Simulation summary

| Crystal | Space group | Functional | Result |
|---|---|---|---|
| Ti2Pd9Bi | P4/mmm | DFT (r2SCAN) | interband ε2 (0.5 eV) 42; interband ε2 (0.75 eV) 52; interband ε2 (1 eV) 46; interband ε2 (1.25 eV) 44; interband ε2 (1.5 eV) 39; interband ε2 (2 eV) 42 |
| HfTi$_2$B$_6$ (hafnium titanium boride) | P6/mmm, hexagonal | DFT (r2SCAN) | interband ε2 (3 eV) 13; interband ε2 (5 eV) 9.1 |
| La$_2$Rh$_4$Ga$_3$Ge (lanthanum rhodium gallium germanide) | P$\bar{4}$m2, tetragonal | DFT (r2SCAN) | interband ε2 (3 eV) 13; interband ε2 (5 eV) 6.2 |
| MgRhSn intermetallic | F$\bar{4}$3m, cubic | DFT (r2SCAN) | interband ε2 (0.5 eV) 28; interband ε2 (0.75 eV) 43; interband ε2 (1 eV) 28; interband ε2 (1.25 eV) 14; interband ε2 (1.5 eV) 7.9; interband ε2 (2 eV) 9.2 |
| ScPt$_2$Ga intermetallic | I4/mmm, tetragonal | DFT (r2SCAN) | interband ε2 (3 eV) 15; interband ε2 (5 eV) 10 |
| La$_2$Ni$_3$RhSb$_4$ (lanthanum nickel rhodium antimonide) | P$\bar{4}$m2, tetragonal | DFT (r2SCAN) | interband ε2 (0.5 eV) 50; interband ε2 (0.75 eV) 38; interband ε2 (1 eV) 29; interband ε2 (1.25 eV) 20; interband ε2 (1.5 eV) 21; interband ε2 (2 eV) 15 |
| YNiB$_4$ (yttrium nickel boride) | I4/mmm, tetragonal | DFT (r2SCAN) | interband ε2 (0.5 eV) 48; interband ε2 (0.75 eV) 39; interband ε2 (1 eV) 22; interband ε2 (1.25 eV) 22; interband ε2 (1.5 eV) 21; interband ε2 (2 eV) 17 |
| Au$_7$In$_2$Ge$_2$ (gold indium germanide) | C2/m, monoclinic | DFT (r2SCAN) | interband ε2 (3 eV) 9.8; interband ε2 (5 eV) 5.0 |
| Sc$_2$MoC$_2$ (scandium molybdenum carbide) | C2/c, monoclinic | DFT (r2SCAN) | interband ε2 (0.5 eV) 43; interband ε2 (0.75 eV) 31; interband ε2 (1 eV) 26; interband ε2 (1.25 eV) 20; interband ε2 (1.5 eV) 16; interband ε2 (2 eV) 8.7 |
| TiTa5Mn4 | P4/mmm | DFT (r2SCAN) | interband ε2 (3 eV) 26; interband ε2 (5 eV) 15 |
| Cu$_5$P (copper phosphide) | Cmmm, orthorhombic | DFT (r2SCAN) | interband ε2 (0.5 eV) 51; interband ε2 (0.75 eV) 33; interband ε2 (1 eV) 23; interband ε2 (1.25 eV) 16; interband ε2 (1.5 eV) 12; interband ε2 (2 eV) 12 |
| Pd$_4$Te$_3$Se$_2$ | C2/m, monoclinic | DFT (r2SCAN) | interband ε2 (0.5 eV) 124; interband ε2 (0.75 eV) 90; interband ε2 (1 eV) 50; interband ε2 (1.25 eV) 36; interband ε2 (1.5 eV) 31; interband ε2 (2 eV) 17 |
| Mg$_3$NiPt$_2$In$_3$ intermetallic | P$\bar{6}$2m, hexagonal | DFT (r2SCAN) | interband ε2 (3 eV) 10; interband ε2 (5 eV) 5.5 |
| PdAuZnAl | F-43m | DFT (r2SCAN) | interband ε2 (0.5 eV) 33; interband ε2 (0.75 eV) 7.5; interband ε2 (1 eV) 2.8; interband ε2 (1.25 eV) 1.4; interband ε2 (1.5 eV) 0.81; interband ε2 (2 eV) 0.39 |
| NbPd6Zn | P4/mmm | DFT (r2SCAN) | interband ε2 (0.5 eV) 18; interband ε2 (0.75 eV) 22; interband ε2 (1 eV) 39; interband ε2 (1.25 eV) 45; interband ε2 (1.5 eV) 42; interband ε2 (2 eV) 39 |
| MgZr$_6$Zn intermetallic | Pm$\bar{3}$, cubic | DFT (r2SCAN) | interband ε2 (0.5 eV) 110; interband ε2 (0.75 eV) 68; interband ε2 (1 eV) 51; interband ε2 (1.25 eV) 53; interband ε2 (1.5 eV) 28; interband ε2 (2 eV) 19 |
| VRhAl$_2$ intermetallic | P4/mmm, tetragonal | DFT (r2SCAN) | interband ε2 (0.5 eV) 23; interband ε2 (0.75 eV) 20; interband ε2 (1 eV) 22; interband ε2 (1.25 eV) 20; interband ε2 (1.5 eV) 30; interband ε2 (2 eV) 24 |
| YIr$_2$Si (yttrium iridium silicide) | I4$_1$/amd, tetragonal | DFT (r2SCAN) | interband ε2 (3 eV) 15; interband ε2 (5 eV) 8.2 |
| Sc2ZnGe2 | P4/mbm | DFT (r2SCAN) | interband ε2 (3 eV) 18; interband ε2 (5 eV) 9.9 |
| ZrIrP (zirconium iridium phosphide) | Pnma, orthorhombic | DFT (r2SCAN) | interband ε2 (3 eV) 19; interband ε2 (5 eV) 11 |
| Ca2FeAgN | P4/mmm | DFT (r2SCAN) | interband ε2 (0.5 eV) 16; interband ε2 (0.75 eV) 7.5; interband ε2 (1 eV) 8.8; interband ε2 (1.25 eV) 9.7; interband ε2 (1.5 eV) 13; interband ε2 (2 eV) 16 |
| LuMo6S8 | R-3 | DFT (r2SCAN) | interband ε2 (0.5 eV) 7.8; interband ε2 (0.75 eV) 3.1; interband ε2 (1 eV) 2.0; interband ε2 (1.25 eV) 1.7; interband ε2 (1.5 eV) 3.8; interband ε2 (2 eV) 15 |
| Ba6O3NF2 | C2/m | DFT (r2SCAN) | interband ε2 (3 eV) 1.1; interband ε2 (5 eV) 1.8 |
| Sc4Pd2AgAu | R-3m | DFT (r2SCAN) | interband ε2 (3 eV) 7.4; interband ε2 (5 eV) 10 |